Computed values

Si-O hydrolysis of Si(OH)3-OAl(OH)2(H2O) (Al silicate cluster) aided by H3PO4(aq), 3 additional explicit H₂O, etchant at 1 mol L⁻¹, associative reaction path | ωB97M-V/C-PCM//B3LYP-D4 (remark: this method missed its lab check; includes the metal's uptake of water; the metal may hold too few waters; forms with a further bridge, which can be much lower, were left out) | ΔGPC relative to isolated reactants (T = 25 °C) 7.1 kJ mol⁻¹
amorphous SiO2 between W(110) electrodes with 1.8 more O per nm², O atom (bonded to 1 Si at 1.66 Å and 3 W at 2.12 to 2.34 Å; 2.8 Å from the defect's centre; 1.5 Å outside the electrode's outer plane) at interstitial O (1.2 Å outside the electrode's outer plane) in a stack | LAK ΔSCF on r2SCAN geometries (remark: atoms' shifts narrowly missed their lab check; one small model of the interface; the stack has a lower, rebuilt form) | ΔEB(O 1s) relative to the same atom in the defect-free system -0.13 eV
S_Si defect 3.4 Å beneath the Si/Ti-terminated (210) surface of TiSi, axis convention b < c < a | rev-vdW-DF2 | signed vertical distance of S above the clean slab's top atoms -3.28 Å | S off-centering distance 0.18 Å | distance from the sulfur atom to its nearest titanium neighbor 2.39 Å | distance from the sulfur atom to its nearest silicon neighbor 2.59 Å | Bader net atomic charge Q(S) -1.42 e | Δr_max (host atoms) 0.11 Å
α-quartz SiO2(0001) with 9.7 geminal silanols per nm², ordered monolayer of the silanetriol C6H3F5O3Si (O-H* + R-Si(OH)3 → O-Si(OH)2R* + H2O, R = pentafluorophenyl), 3.25 molecules per nm², 2 per cell | BEEF-vdW on rev-vdW-DF2 geometries (remark: not checked against measurements; the silanes aren't cross-linked; includes a rearrangement of the surface) | SAM formation energy per molecule vs the unfunctionalized surface and gas-phase precursor (negative if exothermic) -0.34 eV
sphalerite (ZnS), Co incorporated on the Zn sublattice, most stable configuration of each charge state | DFT-HSE06 (remark: not checked against measurements) | formation energy relative to the unstrained crystal at -1.5% hydrostatic volume strain, charge -1, Fermi energy at the valence band edge -26 meV | formation energy relative to the unstrained crystal at +1.5% hydrostatic volume strain, charge -1, Fermi energy at the valence band edge 23 meV | change in defect formation energy at -2% biaxial strain in the (001) plane, most favorable orientation, charge state -1, Fermi level at the VBM -94 meV | change in defect formation energy at +2% biaxial strain in the (001) plane, most favorable orientation, charge state -1, Fermi level at the VBM -80 meV | formation energy at -1% strain under [110] uniaxial stress relative to the unstrained crystal, charge state -1, energetically most favourable orientation, Fermi level at the valence band maximum -54 meV | formation energy at +1% strain under [110] uniaxial stress relative to the unstrained crystal, charge state -1, energetically most favourable orientation, Fermi level at the valence band maximum -25 meV
amorphous In-Zn oxide (In:Zn = 5:1), O atom (bonded to 3 In; 2.69 Å from the defect) at two interstitial H from a split H2 (charge 0; as one H on metal and a hydroxyl; the metals nearest to either H are In at 1.8 Å, Zn at 2.3 Å, In at 2.6 Å, In at 2.8 Å and In at 3.2 Å) | DFT-r2SCAN (remark: such values missed their lab check; a learned potential made the glass) | ¹⁷O quadrupole coupling C_Q (eQV_zz/h) 2.91 MHz | ηQ 0.56
AlN, S incorporated on the N sublattice complexed with Ti incorporated on the Al sublattice, charge 0, spin 1, about C3v symmetry, nucleus: S with 3 Al at 2.20 Å and 1 Ti at 2.35 Å, part of the defect, 2.35 Å from the atom with the most spin | DD-PBE0 on HSE06 geometries (remark: the isotropic part lacks core polarization) | isotropic ³³S hyperfine constant -9.68 MHz | ³³S anisotropic hf interaction constant b (A_parallel = a_iso + 2b) -0.30 MHz
Zr(CH3)I3* → ZrI3* + CH3* step on Al-terminated D0₂₃ ZrAl3(110) | optB88-vdW//rev-vdW-DF2 (remark: the same calculation in rev-vdW-DF2 missed its lab check) | forward activation barrier from the adsorbed reactant 0.56 eV
the reaction Si3H8* → SiH3SiHSiH3* + H* on Si-terminated IrSi(011) (axes b < a < c) precovered with 7.6 Si per nm², 1.57 nm² cell | r2SCAN+rVV10//rev-vdW-DF2 (remark: the same calculation in rev-vdW-DF2 missed its lab check on clean surfaces' barriers) | forward activation barrier from the adsorbed reactant 0.10 eV | reverse barrier referenced to the products adsorbed separately 1.50 eV | transition-state level on the energy profile, with the gas-phase reactant as zero -0.50 eV
SiH2CH3 on nickel-terminated δ-Ni2Si(100) (axes b < a < c) with a pre-existing chlorine coverage of 5.7 atoms per nm², periodic surface cell of 1.05 square nanometres | rev-vdW-DF2 (remark: this method missed its lab check on clean surfaces; the layer rearranges into a higher form than its reference, and a lower one may exist) | formation energy relative to CH4(g), SiH4(g) and H2(g) -1.12 eV | adsorption energy difference from the bare surface (positive if weaker) 0.63 eV
vitreous MgAl2O4, reaction Al-O + HF → Al-F + H-O of one molecule with one Al-O bond, attack on Al with 5 O ligands, at one bond of length 1.84 Å selected for a low TS, leaving O attached to 2 Al and 1 Mg at 94° and 141° relative to the bond | r2SCAN+rVV10 (remark: a learned potential made the glass) | zero-point correction ΔE_ZPE for the intact molecule adjacent to the bond before reaction (vs. isolated molecule and pristine glass) 0.07 eV
F on N's site with added H near the interface of Al2O3 on GaN(0001), Ga-face GaN(0001)/Al2O3, interface no. 1, 4.7 Å on the GaN side | DFT-r2SCAN (remark: one site in one model; its depth differs with its charge; not checked against measurements) | Eb(H) at constant q = +2 (vs. free H atom, Eb > 0 means bound) 0.16 eV | energy cost of removing the bound H as a free atom with the Fermi energy at the valence band edge Ev of GaN 2.13 eV
Cl diffusion in fcc Au (bulk) | DFT-PBEsol (remark: the same calculation in r2SCAN missed its lab check) | Cl–V pair migration energy (Au sites) 0.88 eV
corundum (Al2O3), Ni incorporated on the Al sublattice, charge 0, spin 1/2, about C1 symmetry, nucleus: O with 3 Al at 1.85 to 1.96 Å and 1 Ni at 1.98 Å, 1.98 Å from the atom with the most spin | r2SCAN on HSE06 geometries (remark: in a test radical the isotropic part was over 25% off the all-electron value) | isotropic hyperfine interaction with the oxygen-17 nucleus -37.8 MHz | ¹⁷O anisotropic HFCC A_aniso (A∥ = A_iso + 2A_aniso) -9.24 MHz
HfSiO4 in I41/amd, Y incorporated on the Hf sublattice complexed with an O vacancy defect, charge 0, spin 1/2, about Cs symmetry, nucleus: O with 1 Si at 1.62 Å and 2 Hf at 2.13 to 2.29 Å, 1.62 Å from the atom with the most spin, mean of 2 alike | PBEsol on HSE06 geometries (remark: this charge is never the stable one) | isotropic hyperfine interaction with the oxygen-17 nucleus -27.9 MHz | ¹⁷O anisotropic HFCC A_aniso (A∥ = A_iso + 2A_aniso) -9.49 MHz | eQV_zz/h at the ¹⁷O nucleus -2.82 MHz | atomic spin population (Voronoi partitioning) 0.058 electrons
H-terminated Si(110) (one H per surface Si atom), etch step (*Si)(*SiH)SiBr2 + HBr(g) → (*SiH)SiBr3 + *SiH (HBr breaking the Si-Si back bond; once the site has reacted with 1 HBr), lateral cell size: 1.25 nm² | rev-vdW-DF2//r2SCAN+rVV10 (remark: not checked against measurements) | energy change on adsorption of the intact reactant (negative if bound) -0.28 eV | energy of the product state with respect to the non-interacting reactants -2.02 eV
bare θ-TaN(0001), Ta termination, ordered monolayer of the phosphonic acid C10H6F17O3P (R-PO(OH)2 → RPO3H* + ½ H2, R = 1H,1H,2H,2H-perfluorodecyl), 2.69 molecules/nm², 1 per cell | BEEF-vdW on rev-vdW-DF2 geometries (remark: not checked against measurements; the uncoated surface has a lower, rebuilt form; a packing that reacted further is lower, so the layer may not last) | SAM formation energy per molecule vs the unfunctionalized surface and gas-phase precursor (negative if exothermic) -3.27 eV
HfO2/SiO2 on Si0.5Ge0.5(001) pseudomorphically strained to Si, O atom (bonded to 2 Si at 1.65 to 1.66 Å with an angle of 139°; 2.6 Å from the defect's centre; 2.9 Å into the amorphous SiO2 from the Si0.5Ge0.5/SiO2 interface at the channel's upper face) at an O vacancy (charge 0; 2.3 Å into the amorphous SiO2 from the Si0.5Ge0.5/SiO2 interface at the channel's upper face) in a stack | HSE06 ΔSCF (remark: atoms' shifts narrowly missed their lab check; one small model of the interface; the alloy is an ordered stand-in) | O 1s core-level shift (CLS) referenced to the mean binding energy within the a-SiO2 on the channel's upper side in the absence of the defect -0.40 eV
RuAl in Pm-3m, vacancy-mediated migration of Re, substitutional on the Al site, paired with an Al vacancy, chemical potentials limited by the elemental phases or spontaneous vacancy formation, competing compounds neglected | PBEsol on r2SCAN geometries (remark: the same calculation in r2SCAN missed its lab check; the vacancy wasn't relaxed in its final electronic state; diffusion in real samples may be far faster) | activation energy of diffusion with equilibrium vacancies, Ru-rich 7.12 eV | activation energy of diffusion with equilibrium vacancies, Al-rich 8.37 eV
ZnO, Pt incorporated on the Zn sublattice, neutral, 2 unpaired electrons, Pt relaxed off the site, 1e20 defects/cm³, 300 K, relaxation-time approximation | r2SCAN + T-matrix and Boltzmann transport (remark: this method missed its lab check; leaves out scattering by the defect's spin or reorientation; rough, as an atom is too loosely held to be harmonic) | phonon frequency at 50% thermal conductivity accumulation 2.9 THz | phonon mean free path ℓ at which the normalised accumulated κ is 50% 33 nm
GaP (F-43m) with O on 6.25% of the P sites (1.5×10²¹ cm⁻³), periodic array of neutral dopants, at the undoped r2SCAN lattice, no spin-orbit coupling | DFT-r2SCAN (remark: not checked against measurements) | height of the L valley above the bottom of the conduction band in the pure host 0.186 eV | Γ-valley offset from the conduction band edge in the undoped material 0.485 eV
CdSe in P63mc, wurtzite phase, under uniaxial tensile stress in the [2-1-10] direction | DFT-r2SCAN | length of the most stretched Cd–Se bond at 0% tensile strain 2.654 Å | length of the most stretched Cd–Se bond at 1% tensile strain 2.658 Å | length of the most stretched Cd–Se bond at 2.5% tensile strain 2.665 Å | length of the most stretched Cd–Se bond at 5% tensile strain 2.679 Å | length of the most stretched Cd–Se bond at 7.5% tensile strain 2.695 Å | length of the most stretched Cd–Se bond at 10% tensile strain 2.714 Å
Zn_Zr substitutional defect in amorphous Ru50Zr50, site average | RPBE on r2SCAN geometries (remark: not checked against measurements; a learned potential made the glass; only 1 site gave a value) | substitutional defect formation energy (bulk Zn and bulk Zr reservoirs) 1.13 eV
vitreous CaMgSi2O6, reaction Ca-O + H2 → Ca-H + H-O of one molecule with one Ca-O bond, at one 2.31 Å bond chosen for a low-lying TS, where the attacked Ca has 6 O neighbors and the leaving O has 1 Si and 2 Ca, at 108° and 132° to the bond | r2SCAN on r2SCAN+rVV10 geometries (remark: barely checked against measurements; a learned potential made the glass; other bonds change too; probably about 0.2 eV too low, to judge by coupled cluster on molecules; the search is unsure in glasses with a metal; the attacked bond doesn't fully break) | ETS (vs. free gas + empty glass) 1.01 eV | ΔE‡ relative to the molecule's lowest minimum beside the bond 0.92 eV